According to r2SCAN+rVV10, Mo5NiP2 (#140) has a volume of 13.8 Å^3/atom.

At the r²SCAN level, NbMoN2 (#187) shows a shear modulus of 197 GPa and an elastic modulus of 497 GPa.